Computed values

We ran r2SCAN ΔSCF on HSE06 geometries on a Hf atom (bonded to 1 H at 1.96 Å and 6 O at 2.00 to 2.42 Å; bonded to the added H; 0.4 Å into the amorphous HfO2 from the interface) at interstitial H (charge -1; 0.9 Å into the amorphous SiO2 from the interface) in a stack of amorphous HfO2 on amorphous SiO2 (remark: atoms' shifts narrowly missed their lab check; one small model of the interface; the frozen core made Hf's shifts 21% too large in test molecules; not converged with the cell's size) and found that its Hf 4f core-electron binding energy shift (ΔCEBE), zeroed at the interior average of the amorphous HfO<sub>2</sub> film without the defect is -0.62 eV.